Computed values

PdMg₄Sr (Cmcm) by r²SCAN → magnetization M 0.00 μB per atom
orthorhombic germanium selenide by rev-vdW-DF2 → magnetization M 0.00 μB per atom